First-principles data

orthorhombic Mo$_{2}$S$_{3}$Te (Pmc2$_{1}$), freestanding sheet, thickness of 2 layers by TASK => calculated minimum direct energy gap 0.603 eV
hexagonal C (P6/mmm), N$_\text{C}$ defect, on 1 of 36 sublattice sites by ωB97X (remark: doubtful) => calculated largest energy gap near the Fermi level 0.439 eV, calculated gap between the highest occupied and lowest unoccupied levels 0.000 eV, net spin magnetisation per cell 0.000 Bohr magnetons, maximum atom-resolved spin moment 0.000 Bohr magnetons; vs measured: undoped C (phase not stated): band gap 5.47 eV (indirect)
LaNiBN (P4/nmm), (100) surface, 3.7 Å film by WC (remark: doubtful: it includes the strain energy of another functional's geometry) => surface energy σ 1.83 J/m²
cubic V$_{6}$PdAl (Pm-3), neutral Vac$_\text{Pd}$ defect, 32-atom cell, chemical potentials of the pure elements by vdW-DF2 (remark: doubtful: it includes the strain energy of another functional's geometry) => energy of formation 2.26 eV
monoclinic V$_{9}$Ir (C2/m) by r2SCAN+rVV10 => formation energy -0.25 eV/atom
tetragonal Hf$_{5}$Co$_{2}$Au (I4/mcm), neutral Hf$_\text{Co}$ defect, supercell of 32 atoms by DFT-r2SCAN => average outward movement of the atoms coordinating the defect site 0.147 angstrom, max. displacement of host atoms 0.365 angstrom
Ca3PdIn3Sn2 (P-62m), (10-10) surface, 6.5 Å film by BEEF-vdW => DOS within ~0.2 eV of E$_{F}$ 0.912 states/eV per atom
orthorhombic CrIr$_{3}$ (Pmmn) by DFT-HSE06 => DOS within ~0.4 eV of E$_{F}$ 0.676 states/eV per atom
rhombohedral As$_{2}$Te$_{3}$, S$_\text{As}$ defect, on 1 of 14 sublattice sites by SG4 (remark: doubtful: it includes the strain energy of another functional's geometry) => ΔE$_{sub}$ 1.31 eV
KNaZn3O4 (Cm), neutral O vacancy (next to 2 Na and 2 Zn), 27-atom cell by DFT-r2SCAN => average outward movement of the atoms coordinating the defect site 0.034 angstrom, max. displacement of host atoms 0.282 angstrom
Ba2YSnO6 (Fm-3m), point defect S_O, 1/18 substitution by DFT-PBEsol => ΔE$_{sub}$ 0.80 eV
tetragonal Rb$_{2}$CuAuCl$_{6}$ (I4/mmm) by r2SCAN+D3(BJ) (remark: doubtful: the gap is so narrow that the bands may be inverted) => direction-averaged hole mass m$_{h}$ (harmonic mean) 0.281 m_e
SrAlVO5 (C2/c), neutral O vacancy (3-fold site), 32-atom cell by DFT-HSE06 => calculated largest energy gap near the Fermi level 2.923 eV, calculated gap between the highest occupied and lowest unoccupied levels 2.923 eV, net spin magnetisation per cell 2 Bohr magnetons, maximum atom-resolved spin moment 0.768 Bohr magnetons
cubic Li$_{2}$RhGa (F-43m) by PBEsol+DMFT => largest long-lived d-shell local moment in the paramagnetic state 0.000 Bohr magnetons, largest instantaneous d-shell moment m$_{inst}$ 1.087 Bohr magnetons
cubic BaFeO$_{3}$, As$_\text{Fe}$ defect, on 1 of 7 sublattice sites by DFT-PBEsol => DOS within ~0.4 eV of E$_{F}$ 0.238 states/eV per atom, spin polarization near E$_{F}$ -23.07 %, net spin magnetisation per cell 21.73 Bohr magnetons
monoclinic Ca$_{3}$YNi$_{8}$ (Cm), neutral Ca$_\text{Ni}$ defect (site 2 of 4), 36-atom cell, chemical potentials of the pure elements by r2SCAN+rVV10 => energy of formation 2.44 eV
monoclinic ZnCdGaNO$_{2}$ (P2$_{1}$) by rMS-RPBEl => calculated VBM–CBM gap 0.74 eV
(100) monoclinic RbAgHgTe$_{2}$ surface (C2/m), thickness t = 6.9 Å by DFT-HSE06 => calculated VBM–CBM gap 1.46 eV
Heusler CeCu2In(110) surface, 4.7 Å slab by MACE-MPA-0 (machine-learned potential) => surface energy σ 0.97 J/m²
(100) monoclinic ScAlGe surface (C2/m), thickness t = 16.4 Å by DFT-HSE06 => E$_{vac}$ − E$_{F}$ 3.48 eV
TiSi6C7 (Imm2) by DFT-HSE06 => calculated largest energy gap near the Fermi level 2.015 eV, calculated gap between the highest occupied and lowest unoccupied levels 2.015 eV
(11-20) rhombohedral KBiTe$_{2}$ surface (R-3m), thickness t = 9.0 Å by HSE12 => IP 5.10 eV
tetragonal Cs$_{3}$KS$_{2}$ (P-4m2), Bi$_\text{S}$ defect, on 1 of 8 sublattice sites by DFT-PBEsol => ΔE$_{sub}$ 3.02 eV
V$_{2}$MoMn, thin (110)-oriented layer, thickness ≈ 8 Å, Hf substituted for the outermost Mn by DFT-r2SCAN => DOS within ~0.2 eV of E$_{F}$ 1.018 states/eV per atom